Computed values

1. dimer-reconstructed Si(100)-(2×1) surface with each dimer atom capped by one H, etch step (*O)(*Si)(*SiH)SiF + HF(g) → (*O)(*Si)SiF2 + *SiH2 (HF breaking the Si-Si dimer bond; O inserted in one of its back bonds), 1.18 nm² cell: transition-state theory on HSE06-D3(BJ)//r2SCAN+rVV10 (remark: r2SCAN+rVV10 missed its lab check on barriers) log10 of the rate per empty site in s⁻¹ for gas-phase reactant at 1 Torr crossing the barrier at 25 °C -17.5, log10 of the rate per empty site in s⁻¹ for gas-phase reactant at 1 Torr crossing the barrier at 250 °C -8.6, log10 of the rate per empty site in s⁻¹ for gas-phase reactant at 1 Torr crossing the barrier at 600 °C -3.8, log10 k (k in s⁻¹) at 25 °C, starting from the adsorbed state -12.7, log10 k (k in s⁻¹) at 250 °C, starting from the adsorbed state -2.0, log10 k (k in s⁻¹) at 600 °C, starting from the adsorbed state 3.7